## tetragonal LaRh4In4 (No. 139)
DFT (r2SCAN) results
heat of formation: -0.56 eV/atom

## BiAu3S3 (R3c), start: r²SCAN
GW (G0W0 from r²SCAN) results
computed bandgap energy: 1.78 eV

## orthorhombic RbFeO2 (No. 33)
r²SCAN+U results
ρ: 4.20 g cm⁻³

## monoclinic Ra2BiTaO6 (No. 8)
hybrid DFT (HSE06) results
computed minimum direct band gap: 3.28 eV
ρ: 9.42 g cm⁻³
energy above the lowest-energy combination of other phases: 24 meV atom⁻¹

## rhombohedral Sc2W5Be4C9 (No. 166)
DFT (r2SCAN) results
net magnetic moment μ: 0.00 μB per atom

## rhombohedral Ba2CdTeO6 (No. 148)
DFT (PBE) results
heat of formation: -1.90 eV/atom

## monoclinic RbB3O5 (No. 9)
DFT (r2SCAN) results
computed minimum direct band gap: 6.33 eV

## scheelite LiTmF4
hybrid DFT (HSE06) results
remark: 4f levels left out
computed bandgap energy: 10.46 eV